{"formula": "Si–O scission in SiO2 by F⁻(aq) with NH4⁺(aq) (cluster model: Si(OH)2F-OSi(OH)3)", "case": "associative mechanism, 3 additional explicit waters, preformed etchant complex at 1 mol/L", "xc": "PBE0-D3(BJ)/SMD//B3LYP-D4", "remark": "this method missed its lab check", "Gibbs energy barrier at 25 °C (largest rise from the reactants or any minimum reached first) [kJ/mol]": 60.3, "log10 of the Eyring rate per bond in s⁻¹ (25 °C, 1 mol/L of preassociated etchant)": 2.2}
{"formula": "Si–O bond cleavage in Si(OH)2F-OSiH3 (a cluster model of SiO2) by HF in aqueous solution", "case": "3 additional explicit water molecules, 1 M etchant, associative mechanism", "xc": "ωB97M-V/SMD//B3LYP-D4", "remark": "this method missed its lab check", "Gibbs energy barrier at 25 °C (largest rise from the reactants or any minimum reached first) [kJ/mol]": 40.9, "log10 of the Eyring rate per bond in s⁻¹ (25 °C, 1 mol/L of etchant)": 5.6, "log10 of the second-order Eyring rate constant per bond in L mol⁻¹ s⁻¹ (25 °C, dilute limit)": 5.6}
{"formula": "neutral aqueous hydrolysis of Si(OSiH3)(OH)F–OSiH3 (a cluster mimicking SiO2) at the Si–O bond", "case": "associative route in pure H₂O, 3 explicit waters in addition to the reactants", "xc": "PBE0-D3(BJ)/SMD//B3LYP-D4", "remark": "this method missed its lab check", "Gibbs energy barrier at 25 °C (largest rise from the reactants or any minimum reached first) [kJ/mol]": 55.7, "log10 of the Eyring rate per bond in s⁻¹ (25 °C, in pure water)": 3.0}
{"formula": "the aqueous oxidation of the Si-Si bond of Si(SiH3)3-SiH3 (a cluster model of silicon) by H2O2", "case": "3 further explicit waters, etchant at 1 mol/L, multistep oxidation", "xc": "PBE0-D3(BJ)/SMD//B3LYP-D4", "remark": "this method missed its lab check", "Gibbs energy barrier at 25 °C (largest rise from the reactants or any minimum reached first) [kJ/mol]": 115.2, "log10 of the Eyring rate per bond in s⁻¹ (25 °C, 1 mol/L of etchant)": -7.4}
{"formula": "the aqueous cleavage of the In-N bond of In(OH)2(H2O)-NH2 (a cluster model of InN) by HF", "case": "3 further explicit waters, etchant at 1 mol/L, a path on which the metal first binds the new group", "xc": "ωB97M-V/SMD//B3LYP-D4", "remark": "this method missed its lab check; the metal has fewer neighbors than in many solids, so may react far more easily than its film; the metal may hold too few waters; ωB97M-V's barriers on metals are below measured ones", "Gibbs energy barrier at 25 °C (largest rise from the reactants or any minimum reached first) [kJ/mol]": 49.7, "log10 of the Eyring rate per bond in s⁻¹ (25 °C, 1 mol/L of etchant)": 4.1}
{"formula": "reaction of the F⁻ anion with Sn(OH)3–OSn(OH)3 (model compound for SnO2) that cleaves the Sn–O linkage in water", "case": "1 M etchant, 4 extra explicit solvent waters, competing path to the lowest found, bond from metal to incoming group forms first", "xc": "LC-ωPBE-D3(BJ)/SMD//B3LYP-D4", "remark": "this method missed its lab check; the metal has fewer neighbors than in many solids, so may react far more easily than its film; the metal may hold too few waters; ωB97M-V's barriers on metals are below measured ones; forms with a further bridge, which can be much lower, were left out", "Gibbs energy barrier at 25 °C (largest rise from the reactants or any minimum reached first) [kJ/mol]": 54.8}
{"formula": "the aqueous cleavage of the Si-N bond of Si(OH)2-NH in the ring Si(OH)2NH(SiH2NH)2 (a cluster model of silicon nitride) by water (helped by H3PO4)", "case": "3 further explicit waters, etchant at 1 mol/L, a second alternative to the lowest path found, associative path", "xc": "ωB97M-V/SMD//B3LYP-D4", "remark": "this method missed its lab check; ωB97M-V's Si-N barriers are far below those from measured etch rates", "Gibbs energy barrier at 25 °C (largest rise from the reactants or any minimum reached first) [kJ/mol]": 45.5}
{"formula": "the aqueous cleavage of the Si-O bond of Si(NH2)3-OSiH3 (a cluster model of silicon oxynitride) by water", "case": "3 further explicit waters, in pure water, an alternative to the lowest path found, associative path", "xc": "LC-ωPBE-D3(BJ)/SMD//B3LYP-D4", "remark": "this method missed its lab check", "Gibbs energy barrier at 25 °C (largest rise from the reactants or any minimum reached first) [kJ/mol]": 88.5}